Simulation summary

At the PBE level, rocksalt OZn (110) (10.7 Å thick film) shows an average nearest-neighbor distance of 2.093 Å, an extent of the slab's atomic coordinates along the surface normal of 9.052 Å and a shortest interatomic contact of 2.047 Å.

According to PBE, monoclinic PdSi6Sr2Zn (010) in Cm (8.8 Å thick film) has an average nearest-neighbor distance of 2.599 Å, an extent of the slab's atomic coordinates along the surface normal of 6.711 Å and a shortest interatomic contact of 2.363 Å.

According to PBE, orthorhombic CoGe3Hf3Pd2 (010) in Amm2 (11.8 Å thick film) has an average nearest-neighbor distance of 2.595 Å, an extent of the slab's atomic coordinates along the surface normal of 10.25 Å and a shortest interatomic contact of 2.473 Å.

According to PBEsol, the (11-20) surface of HfTiC in R3m (6.3 Å film) has an average nearest-neighbor distance of 2.075 Å, an extent of the slab's atomic coordinates along the surface normal of 4.751 Å and a shortest interatomic contact of 2.000 Å.

At the PBE+D3(BJ) level, a two-dimensional crystal of rhombohedral Sc2Te3 in R-3m (1 ML) shows an average nearest-neighbor distance of 2.864 Å, a separation of the outermost nuclei along the surface normal of 6.901 Å and a unit-cell edge length a of 4.079 Å.

According to PBEsol, tetragonal FeGa3 (100) in P42/mnm (12.4 Å thick film) (remark: doubtful) has an average nearest-neighbor distance of 2.363 Å, an extent of the slab's atomic coordinates along the surface normal of 10.82 Å and a shortest interatomic contact of 2.243 Å.

According to PBEsol, monoclinic Cu2NbTi (100) in P2/m (9.6 Å thick film) has an average nearest-neighbor distance of 2.605 Å, an extent of the slab's atomic coordinates along the surface normal of 7.704 Å and a shortest interatomic contact of 2.557 Å.

According to PBEsol, trigonal Mg2O3Zn (11-20) in P-3m1 (4.5 Å thick film) has an average nearest-neighbor distance of 2.029 Å, an extent of the slab's atomic coordinates along the surface normal of 2.921 Å and a shortest interatomic contact of 1.985 Å.